Calculated properties

Formula & Space group & Method & Shear modulus [GPa] & Young's modulus [GPa] \\
\hline
Ga2SeS & P63mc & r2SCAN+rVV10 & 21 & 52 \\
monoclinic Ca₅N₆Si₂ & C2/m & r2SCAN & 52 & 133 \\
orthorhombic Cu₂SeSiTe₂ & Cmc2₁ & r2SCAN & 29 & 74 \\
hexagonal Mo₃Si₃Tc₂ & P6₃/mcm & r2SCAN & 125 & 324 \\
hexagonal B₅W₃ & P6̄2m & r2SCAN & 227 & 558 \\
triclinic HoS₂ & P1̄ & r2SCAN & 28 & 70 \\
SrLaTiN3 & C2/c & r2SCAN & 52 & 134 \\
monoclinic Cu₇Ge₈MgO₂₄ & P2/m & PBEsol & 24 & 57 \\
cubic Br₂Cl₂Ge & F4̄3m & r2SCAN+rVV10 & 4 & 9 \\
rhombohedral AgBiTe₂ & R3̄m & r2SCAN+rVV10 & 21 & 57 \\
hexagonal Ba₃LiSi₃Zn₂ & P6̄2m & r2SCAN+rVV10 & 25 & 64 \\
tetragonal Co₃Fe₄ & I4/mmm & r2SCAN & 109 & 277 \\